Q: What does ωB97M-V//ωB97X-D3(BJ) give for the gas-phase dissociative ionization e⁻ + SnCl2(OiPr) → SnCl(OiPr)⁺ + Cl + 2 e⁻ (remark: not checked against measurements)?
A: The thermochemical reaction threshold ΔE(0 K) is 10.88 eV.

Task: estimate the PBE0-D3(BJ)//ωB97X-D3(BJ) result for the gas-phase dissociative electron attachment e⁻ + CF3CF=CHF → CHF=CF⁻ + CF3 (parent molecule: (Z)-1,2,3,3,3-pentafluoropropene) (remark: not checked against measurements).
Answer: thermochemical reaction threshold ΔE(0 K) 2.71 eV